DFT results

MACE-MPA-0 (machine-learned potential) gives Cr1 Cu3 Te4 (P-43m) (remark: without LO-TO splitting) a highest zone-center phonon of 258 cm-1.